Simulation summary

formula & space group & case & functional & remark & result \\
\hline
AlSb & F-43m, cubic & substitutional Sb on the Al site at the (111) intrinsic stacking fault, charge q = 0, vs. the same site in the bulk crystal & PBEsol on rescaled r2SCAN geometries (VASP) & not checked against measurements & site energy at 0.5 Å from the fault center toward the cation face (hexagonal stacking) -0.188 eV; site energy E_site in hexagonal (ABA) stacking at a distance of 3.1 Å from the central plane of the fault in the anion-face direction -0.035 eV \\
Au & Fm-3m, cubic & Mg substituting for Au at the (111) coherent twin boundary, vs. its position in the bulk host & r2SCAN (VASP) & not checked against measurements & relative energy of the site with local hexagonal stacking at a distance of 0.0 Å from the middle of the fault -0.003 eV; E_seg (cubic stacking, 2.4 Å from the fault midplane) -0.007 eV; E_seg (cubic stacking, 4.8 Å from the fault midplane) -0.005 eV \\
AlN & F-43m, cubic & substitutional Ge on the N site at the (111) intrinsic stacking fault, charge state -1, relative to its bulk site on the lower-energy side of the polar fault & PBEsol on rescaled r2SCAN geometries (VASP) & not checked against measurements; uncertain by about 0.02 eV from the potential step across the fault & site energy E_site in hexagonal (ABA) stacking at a distance of 0.3 Å from the central plane of the fault in the anion-face direction 0.498 eV; site energy at 2.2 Å from the fault center toward the cation face (hexagonal stacking) 0.611 eV; site energy at 2.8 Å from the fault center toward the anion face (cubic stacking) 0.098 eV \\
Ru & P63/mmc, hexagonal & Co impurity on the (0001) surface, non-reconstructed (01-19) stepped surface, terraces of average width 10.5 Å bounded alternately by A and B steps, for the densely packed B step with triangular microfacets, Co line density 1/(8.1 Å) along the step, taking Co substituted for Ru in the topmost layer at mid-terrace as zero & LDA on rescaled PBEsol geometries & not checked against measurements & substitutional site energy at a step-edge Ru position -0.16 eV; relative energy of the solute on a first-layer Ru lattice site at the base of the step 0.17 eV; site energy of the solute adsorbed on the terrace, with a bulk reservoir for the extra ruthenium atom 1.09 eV \\
InP & F-43m, cubic & Mn substituting for In at the (111) coherent twin boundary, rotation twin, q = -1, ΔE = E(defect at twin) − E(defect in bulk on the polar fault's lower-energy side) & r2SCAN (VASP) & not checked against measurements; a relaxation didn't converge; uncertain by about 0.005 eV from the potential step across the fault & site energy E_site in hexagonal (ABA) stacking at a distance of 1.3 Å from the central plane of the fault in the anion-face direction 0.005 eV; site energy ΔE in a cubic stacking environment, 2.1 Å from the centre of the planar defect towards the cation-terminated face 0.022 eV; site energy at 4.7 Å from the fault center toward the anion face (cubic stacking) -0.001 eV; site energy ΔE in a cubic stacking environment, 5.6 Å from the centre of the planar defect towards the cation-terminated face 0.016 eV \\
Mo & Im-3m & solute Sb on the (110) surface, unreconstructed, with the step along [1-11], on the vicinal (5 4 -1) surface with terraces 11.5 Å wide, one Sb per 8.1 Å of step, relative to Sb in place of a top-layer Mo atom in the terrace's middle & PBEsol & not checked against measurements; the guest largely left this site as it relaxed & relative energy of the solute on a first-layer Mo lattice site at the base of the step 1.38 eV \\
InAs & F-43m, cubic & substitutional Fe on the In site at the (111) intrinsic stacking fault, charge q = 0, vs. the same site in the bulk crystal & PBEsol on rescaled r2SCAN geometries (VASP) & not checked against measurements & site energy at 0.4 Å from the fault center toward the cation face (hexagonal stacking) -0.012 eV; site energy E_site in hexagonal (ABA) stacking at a distance of 3.1 Å from the central plane of the fault in the anion-face direction -0.016 eV \\